Computed values

compound  case  functional  remark  log10 of the forward rate constant from the adsorbed state (s⁻¹) at 250 °C
clean Ru(0001)  reaction Ru(tmm)(CO)3 → C7H5O3Ru* + H* (by C-H scission; Ru(tmm)(CO)3 = tricarbonyl(trimethylenemethane)ruthenium) at a full inhibitor layer of 1-hexene (bound by BuCHCH2 → C6H11* + ½ H2; 4.4 per nm²), A = 1.57 nm², P = 10 Pa  transition-state theory on optB88-vdW//r²SCAN+rVV10  not checked against measurements; an unconfirmed saddle; the inhibitors move aside, over an unknown barrier; with estimated vibrations  -8.6